* half-Heusler NaCdAs: DFT (r2SCAN) lattice constant a 6.545 Å, density 4.984 g/cm³, mean distance to the nearest neighbour 2.834 Å
* Sr$_4$MgTe$_5$ (R$\bar{3}$m): DFT (r2SCAN) density 4.769 g/cm³, mean distance to the nearest neighbour 3.256 Å, lattice constant a 4.630 Å, lattice constant c 56.98 Å, mean distance from the Sr site to its 6 nearest neighbours 3.328 Å
* Zn4SSe3 (P3m1): Stillinger-Weber (force field) lowest optical phonon at the zone centre (negative if imaginary) 57.13 cm⁻¹
* Ni$_3$ZnC (Pm$\bar{3}$m), +1.6% (001) biaxial strain: DFT (r2SCAN) volume 10.6 Å³ per atom
* HfAg2 (P6/mmm): DFT (r2SCAN) density of states within about 0.2 eV of the Fermi level 0.584 states/eV per atom, mean Fermi velocity 5.585 10⁵ m/s
* Mo$_2$WSe$_6$ (Cm): HSE06+D3 shortest distance from Se to its first shell of neighbours 2.508 Å, longest distance from Se to its first shell of neighbours 2.510 Å
* InAl$_5$N$_6$ (P31m): PET-OMAD-S (machine-learned potential) shear modulus (Hill average) 103.5 GPa, Young's modulus (Hill average) 261.9 GPa, elastic constant C11 338.1 GPa, elastic constant C12 125.3 GPa, elastic constant C13 102.4 GPa, elastic constant C33 336.9 GPa
* Rb$_2$ZnCl$_4$ (I4/mmm): DFT (PBEsol) elastic Debye temperature 190.0 K
* PtTeSe (P3m1): OFR2 volume 22.3 Å³ per atom
* Cd$_2$BeSeTe$_2$ (Imm2): r²SCAN+D4+SOC formation energy -0.53 eV per atom
* WCoRu (Imm2): DFT (PBEsol) formation energy 0.10 eV per atom
* Y$_2$Cu$_2$In (Immm): hybrid DFT (HSE06) volume 21.5 Å³ per atom
* La$_2$Zn$_3$Al (Cm): DFT (r2SCAN) volume 22.6 Å³ per atom
* SrCa$_3$Hg$_8$ (Cm): DFT (r2SCAN) (remark: doubtful) volume 26.0 Å³ per atom
* Mg$_3$MoP$_4$ (Pmn2$_1$): PET-OMAD-S (machine-learned potential) (remark: without LO-TO splitting) highest zone-center phonon frequency 424 cm⁻¹
* YFe$_2$Ga$_2$C (P4/mmm), +3% biaxial strain parallel to (001), zero out-of-plane strain: DFT (r2SCAN) mean distance to the nearest neighbour 2.268 Å, shortest distance from C to its first shell of neighbours 1.972 Å, longest distance from C to its first shell of neighbours 1.972 Å